Simulation summary

a-InGaZnO4 at a low density of 4.75 g/cm³, Zn atom (bonded to 4 O; 3.55 Å from the defect) at interstitial H (charge +1; as a hydroxyl; nearest metals Zn at 2.4 Å, In at 2.5 Å, Zn at 2.8 Å, Zn at 2.9 Å and Ga at 3.2 Å) | DFT (r2SCAN) (remark: not checked against measurements; a learned potential made the glass; includes a lasting rearrangement of the glass; without the cell's charged background, about 0.2 eV higher per unit of positive charge; with the core hole its sign may differ) | initial-state zinc 1s core-electron binding energy minus its mean value in the film without defects: -0.18 eV | initial-state Zn 1s core-level binding energy shift relative to the same atom in the defect-free structure: -0.05 eV